Computed values

compound & system & theory & remark & result \\
\hline
amorphous In-Ga oxide (In:Ga = 2:1) & O atom (bonded to 3 In; 3.00 Å from the defect) at interstitial H (charge +1; as a hydroxyl; nearest metals In at 2.6 Å, Ga at 2.6 Å, In at 2.7 Å, In at 2.8 Å and In at 3.5 Å) & r2SCAN & such values missed their lab check; a learned potential made the glass & ¹⁷O quadrupolar coupling constant C_Q 2.66 MHz; EFG asymmetry parameter η 0.10 \\
amorphous In-Ga-Zn oxide (In:Ga:Zn = 1:2:1) & O atom (bonded to 2 In and 2 Ga at 1.85 to 2.36 Å), defect-free, quenched sample 5 & HSE06 on r2SCAN geometries & such values missed their lab check; a learned potential made the glass & ¹⁷O quadrupolar coupling constant C_Q -2.17 MHz \\